Task: estimate the r2SCAN result for CaZnSi (#194).
Answer: net magnetization 0.0 μB/atom

Task: estimate the HSE06 result for Cs2LiY4CuTa8O28 (P2).
Answer: net magnetization 0.0 μB/atom

Task: estimate the r2SCAN result for Ta2W7 (#2).
Answer: net magnetization 0.0 μB/atom

Q: What does r²SCAN+rVV10 give for KNbTe2 (P21/m)?
A: The net magnetization is 0.0 μB/atom.

Task: estimate the r2SCAN result for Hf2Pd4Pt9 (#87).
Answer: net magnetization 0.0 μB/atom

Q: What does r²SCANh give for MgZn3O4 (Pmc21)?
A: The net magnetization is 0.0 μB/atom.

Task: estimate the HSE06 result for La2WO6 (#142).
Answer: net magnetization 0.0 μB/atom

Q: What does r2SCAN give for ScHf5C6 (#12)?
A: The net magnetization is 0.0 μB/atom.

Q: What does r²SCAN+U give for Sr2CrGeO6 (#225)?
A: The net magnetization is 0.0 μB/atom.

Task: estimate the revTPSS result for Ti2ZnN (#164) (remark: the magnetic order is undecided).
Answer: net magnetization 0.1 μB/atom

Q: What does HSE06 give for La5LuSi12N22 (P4nc)?
A: The net magnetization is 0.0 μB/atom.

Q: What does r2SCAN give for ZrGa4 (P4/mmm)?
A: The net magnetization is 0.0 μB/atom.